Computed values

1. Mg₃MoO₆ (space group #148), (011̄2)-oriented surface: HSE06, as a correction to r²SCAN ionisation energy by HSE06 6.91 eV, electron affinity by HSE06 3.09 eV
2. rock-salt BaO (space group Fm-3m), (100) surface: HSE06, as a correction to r²SCAN ionisation energy by HSE06 3.70 eV, electron affinity by HSE06 0.38 eV; vs experimental value: BaO (Fm-3m): ionisation energy = 5 eV (photoemission threshold), electron affinity = 1 eV